Q: What does rev-vdW-DF2 give for *HCOOH → *HCOO + *H on (CH<sub>3</sub>)<sub>3</sub>CN*-precovered Mo(321), 3.0 (CH<sub>3</sub>)<sub>3</sub>CN* nm⁻² (surface cell area 1.67 nm²) (remark: this method missed its lab check on clean surfaces' barriers; the layer has a lower arrangement that the search missed; counts from the reactant's rearranged layer; the search may have missed a lower arrangement of the layer; the clean surface's cell may differ in width)?
A: The ΔE<sub>a</sub>,app (covered − clean), with gas-phase reference states is 0.18 eV.

Q: What does DD-PBE0 on HSE06 geometries give for C<sub>O</sub>–S<sub>O</sub> in alpha-quartz silica (space group No. 154) (charge state +1, total spin 1/2, approximate point group C1)?
A: The total net spin on carbon atoms is 0.77 electrons, the total net spin on oxygen atoms is 0.09 electrons, the total net spin on sulfur atoms is 0.08 electrons and the total net spin on silicon atoms is 0.06 electrons.